Computed values

fcc Cu(111) / 1 atomic plane of hcp Ru(0001) / fcc Cu(111) junction, listed from the bottom up, coherent, strained by up to 6.5%, close-packed rows parallel, the two leads aligned by r2SCAN meta-GGA (remark: an idealized interface) -> interlayer spacing (between the Ru and the upper Cu) 2.21 Å, shortest Ru-Cu distance (between the Ru and the upper Cu) 2.64 Å
fluorinated α-Al2O3(0001), with 15.3 bridging F per nm², etch step *AlF3 + *O + HF(g) + H2O(g) → *AlF3-F + *O-H + H2O(g) (HF splitting its H-F bond over AlF3 and O, with H2O as the proton's relay), cell area 1.37 nm² by r2SCAN+rVV10 -> zero-point correction to the activation barrier (from the adsorbed state) 0.02 eV, zero-point correction to the transition-state energy (relative to the separated reactants) 0.17 eV, zero-point correction to the co-adsorption energy of both molecules before reaction 0.15 eV
hafnia (#29), point defect Va_O, charge +1, spin 1/2, on the O site with 3 Hf at a mean 2.10 Å, about C1 symmetry, nucleus: O with 4 Hf at 2.12 to 2.29 Å, 2.12 Å from the atom with the most spin by HSE06 hybrid DFT (remark: the electron may be partly the host's own) -> net p spin on the atom (in its PAW sphere) 0.009 electrons
N2H4 adsorbed on Ru(0001) precovered with 0.6 cymene per nm², 1.59 nm² cell, cymene: p-cymene by RPBE//rev-vdW-DF2 (remark: the same calculation in rev-vdW-DF2 missed its lab check on clean surfaces; the clean surface's cell may differ in width) -> change in adsorption energy from the clean surface (positive if weaker) 0.27 eV
L12 YPd3 (#221), crystal structure from r2SCAN by LAK + Boltzmann transport with a constant mean free path (remark: the same calculation in r2SCAN missed its lab check) -> apparent carrier density from the size of the mean Hall coefficient at 295 K 4.69 ×10²² cm⁻³, Hall mobility at 295 K per nm of mean free path 0.798 cm²/(V s)
4H-silicon carbide, H_i–O_i, 4H polytype, charge state -1, point group Cs by PBEsol at r2SCAN's lattice (remark: the structure may be metastable in r2SCAN) -> bond length H-Si (the shortest at the defect) 1.530 Å, bond length O-C (at the defect) 1.405 Å
amorphous AlF3, reaction AlCl* + 2 F* → Al vacancy + AlF2Cl(g) at a top Al atom (originally bonded to 5 F), 1.39 nm² cell by rev-vdW-DF2//r2SCAN+rVV10 (remark: not checked against measurements; one site of one small amorphous model) -> desorption energy of the etch product 3.60 eV
ZrSiO4 with an amorphous structure, one He atom, at the minimum-energy site of one simulation cell, centre 2.78 Å from the closest atom of the guest-free glass, closest contact He···O = 2.79 Å by rev-vdW-DF2 on r2SCAN+rVV10 geometries (remark: not checked against measurements; a learned potential made the glass) -> solution energy (from the free gas, negative if bound) -0.04 eV
oxygen vacancy in amorphous InGaZnO4 (cooling rate 3 K/ps), avg. of 3 O sites, NN = 3 In by HSE06 hybrid DFT (remark: a learned potential made the glass; not checked against measurements) -> lowest single-hop barrier (charge +2, the vacancy moves) 0.40 eV
reaction Al(Me-amd)Cl* → AlCl* + Me-amd* on Al-terminated θ-CuAl2(001), Me-amd: N,N'-dimethylacetamidinate by r2SCAN+rVV10//rev-vdW-DF2 (remark: the same calculation in rev-vdW-DF2 missed its lab check; the saddle has no imaginary mode on a rigid slab) -> activation barrier from the adsorbed reactant 0.57 eV
wurtzite Al0.75Sc0.25N doped with O (6.25% of anion sites), charge-compensated by cation vacancies (2.08% of cation sites), film orientation (0001), +3% biaxial strain, Al35Sc12N45O3 simulation cell, one quasi-random structure by DFT (PBEsol) (remark: not checked against measurements) -> longitudinal sound speed along c at open circuit 8.34 km/s
gas-phase dissociative ionization e⁻ + SiHMe(OEt) → SiMe(OEt) + H⁺ + 2 e⁻ by PBE0-D3(BJ)//ωB97X-D3(BJ) (remark: not checked against measurements) -> thermochemical threshold energy at 0 K 15.98 eV
cleavage of adsorbed cyclo[CH(SiCl)CHCHCHCH] into adsorbed cyclopentadienyl and adsorbed SiCl on the mixed Co/Si-terminated CoSi2(110) surface by rev-vdW-DF2 (remark: this method missed its lab check) -> activation barrier from the adsorbed reactant 0.75 eV
quartz (silica) (#154), Sn_Si–Va_O, charge state -1, total spin 1/2, approximate point group C1 by PBEsol on HSE06 geometries -> net spin on all the O atoms 0.34 electrons, net spin on all the Si atoms 0.33 electrons, net spin on all the Sn atoms 0.33 electrons
N_O in amorphous In-Ga-Zn-O (In:Ga:Zn = 4:2:3), O site, originally CN = 3 with r(O–In) = 2.05, 2.10, 2.11 Å by r2SCAN meta-GGA (remark: a learned potential made the glass; not checked against measurements, and a related check on crystals missed; one site in one model) -> reaction energy of filling the O vacancy (negative if favourable) (from ½N2, charge 0 when empty and -1 when filled, Fermi level at the conduction band minimum) 1.22 eV, reaction energy of filling the O vacancy (negative if favourable) (from ½N2, charge +2 when empty and -1 when filled, Fermi level at the conduction band minimum) 1.28 eV
Al substituting for Co at the coincidence interface of Si-terminated CoSi2(111) with Ta-terminated WC-type TaN(0001), interfacial solute density of one atom per 0.86 nm², 7:12 surface cells in coincidence at 10.9°, TaN side strained by -2.2% and -2.2% by RPBE (remark: the same calculation in r2SCAN missed its lab check; an idealized interface, with no sites tried inside the TaN; the conductor would break within itself first) -> Rice-Wang change in the work of separation per solute atom (negative if embrittling) (solute on the TaN fracture surface) 0.20 eV
Mo(110), with half a layer of O in threefold hollows (2×1), O atom (in O4Ru; bonded to Ru) of reacted RuO4 (split into O3Ru (on Mo) and O (on Mo)), coverage 0.89 per nm² by PBEsol ΔSCF on r2SCAN+rVV10 geometries (remark: not checked against measurements; other products may be lower) -> core-level O 1s binding-energy shift (relative to O bonded to Ru in gaseous RuO4, after adding the adsorbate-free surface's work function) -4.61 eV
otherwise H-terminated Si(110), band of the Si-H stretch of SiH bonded to three Si (2 modes per cell) at the reacting site before the step SiH3* → SiH* + H2(g) (at two bonded surface atoms (Ge-SiH3 and Ge-H)), 1.3 nm² surface cell by DFT (PBEsol) (remark: not checked against measurements) -> infrared intensity (per cell, field normal to the surface) 13 km/mol
the reaction CH3CCH* → CH3CC* + H* on Ru/Si-terminated CsCl-type RuSi(110) by harmonic transition-state theory on RPBE//rev-vdW-DF2 -> log10 of the forward rate constant in s⁻¹ (200 °C) 5.0, log10 of the forward rate constant in s⁻¹ (300 °C) 6.5, log10 of the forward rate constant in s⁻¹ (400 °C) 7.6, log10 of the backward rate constant in s⁻¹ (300 °C, per site at unit coverages) 7.4, log10 of the reaction probability per collision from the gas (300 °C) -4.2
Ba2BiSb2 (Immm), r2SCAN structure, axes a < b < c by r2SCAN + Boltzmann transport with a constant mean free path (remark: this method missed its lab check; without dispersion, so weakly bound layers or chains may lie too far apart; a component's sign depends on the scattering that is assumed; so anisotropic that a polycrystal's value can lie far from the mean) -> ordinary weak-field Hall coefficient at 295 K (negative if electron-like) (field along a) 2.20 ×10⁻¹⁰ m³/C, ordinary weak-field Hall coefficient at 295 K (negative if electron-like) (field along b) 30.3 ×10⁻¹⁰ m³/C, ordinary weak-field Hall coefficient at 295 K (negative if electron-like) (field along c) 8.92 ×10⁻¹⁰ m³/C, ordinary weak-field Hall coefficient at 295 K (negative if electron-like) (averaged over directions) 13.8 ×10⁻¹⁰ m³/C
AlB2-type CaGa2, crystal structure from r2SCAN by LAK (remark: the lattice has imaginary phonons at 295 K in one or more functionals) -> product ρλ of resistivity and mean free path (constant mean free path, along a) 16.4 ×10⁻¹⁶ Ω m², product ρλ of resistivity and mean free path (constant mean free path, along c) 15.2 ×10⁻¹⁶ Ω m², product ρλ of resistivity and mean free path (constant mean free path, from the conductivity's mean over directions) 16.0 ×10⁻¹⁶ Ω m²
wurtzite GaN with Gd on 25% of the cation sites, stress-free, one quasi-random Ga36Gd12N48 cell, lowest unconstrained path found for polarization reversal in 48 formula units by r2SCAN+rVV10 (remark: not checked against measurements) -> switching barrier 88.8 meV per formula unit
In3AlAs4 (P-43m), Zr on Al's site, an ordered alloy by HSE06 hybrid DFT (remark: this method missed its lab check) -> highest stable charge 1 e, lowest stable charge 0.00 e
α-tellurium dioxide, point defect Nb_Te by r2SCAN with HSE06 band edges (remark: this method missed its lab check) -> highest stable charge 1 e, lowest stable charge -1 e
gas-phase dissociative electron attachment e⁻ + EtCHO → CH2CHO + CH3⁻, parent molecule: propanal by B2GP-PLYP-D3(BJ)//ωB97X-D3(BJ) (remark: not checked against measurements) -> thermochemical threshold energy at 0 K 3.54 eV
Cl-covered Ge(110), reaction SiH2Cl2(g) + Cl* → H* + SiHCl3(g) (exchange with a surface group; the two bonds swap partners) at a surface Ge atom, 1.36 nm² cell by RPBE//r2SCAN+rVV10 (remark: not checked against measurements; includes the strain of a crowded layer) -> activation barrier (from the adsorbed state) 2.58 eV, transition-state energy (relative to the separated reactants) 2.72 eV, reverse barrier (from the adsorbed products) 3.52 eV, overall barrier (largest rise from any state to a later one, desorption included) 2.72 eV
amorphous In-Ga-Zn-O (In:Ga:Zn = 3:1:2), O atom (bonded to 2 In and 2 Zn; 2.83 Å from the defect) at an O vacancy holding one H (charge +1; as H on metal; the missing O was bonded to 3 In; nearest metals In at 2.1 Å, In at 2.2 Å, In at 2.6 Å, Zn at 3.3 Å and Zn at 3.5 Å) by r2SCAN meta-GGA (remark: not checked against measurements; a learned potential made the glass; without the cell's charged background, about 0.2 eV higher per unit of positive charge; with the core hole its sign may differ) -> initial-state O 1s binding-energy shift (relative to its element's mean in the defect-free film) -0.20 eV, initial-state O 1s binding-energy shift (relative to the same atom without the defect) -0.01 eV
wurtzite beryllium oxide, point defect La_Be by r2SCAN meta-GGA (remark: this charge state isn't settled) -> distance from the La atom to its nearest neighbour, O (charge 0) 2.17 Å, displacement of the La atom from the lattice site (charge 0) 0.15 Å, distance from the La atom to its nearest neighbour, O (charge -1) 2.16 Å, displacement of the La atom from the lattice site (charge -1) 0.16 Å, distance from the La atom to its nearest neighbour, O (charge -2) 2.21 Å, displacement of the La atom from the lattice site (charge -2) 0.32 Å
amorphous In-Ga-Zn-O (In:Ga:Zn = 2:1:2), In atom (bonded to 5 O at 2.09 to 2.18 Å) (the higher in coupling of 2 such), defect-free, melt-quenched sample 3 by r2SCAN meta-GGA (remark: such values missed their lab check, which had only other elements; a learned potential made the glass) -> quadrupole coupling C_Q of ¹¹⁵In 295 MHz, field-gradient asymmetry η 0.32
breaking of the Al–N bond in the AlN model compound Al(OH)2(H2O)-NHAl(OH)2(H2O) by the HO2⁻ ion (its O–O bond remaining unbroken) under aqueous conditions, 1 M etchant, 3 more waters treated explicitly, bond from the metal to the incoming group forms first by PBE0-D3(BJ)/SMD//B3LYP-D4 (remark: this method missed its lab check; the change with temperature is unreliable; the metal has fewer neighbors than in many solids, so may react far more easily than its film; the metal may hold too few waters; ωB97M-V's barriers on metals are below measured ones; forms with a further bridge, which can be much lower, were left out) -> log10 of the Eyring rate per bond in s⁻¹ (80 °C, 1 mol/L of etchant) 2.3
clean Sb-terminated Si(001)-(2×1), reaction Sn (adatom) + Sb (top layer) → Sn (top layer) + Sb (adatom) (an adatom's exchange into the top layer), 2.36 nm² supercell by transition-state theory on r2SCAN+rVV10 (remark: not checked against measurements; a spin crossing wasn't calculated; the path was followed in a higher electronic state) -> log10 of the rate constant of crossing the barrier in s⁻¹ (400 °C) 4.4, log10 of the rate constant of crossing the barrier in s⁻¹ (600 °C) 6.2, log10 of the rate constant of crossing the barrier in s⁻¹ (800 °C) 7.4, log10 of the rate constant of crossing the barrier in s⁻¹ (1000 °C) 8.2
formation of cyclo[CH(Si)CHCHCHCH]* and H* from cyclo[CH(SiH)CHCHCHCH]* on the NiSi(111) facet with Ni/Si termination by rev-vdW-DF2 (remark: this method missed its lab check; the saddle is mainly another motion than the bond's breaking) -> activation barrier from the adsorbed reactant 0.59 eV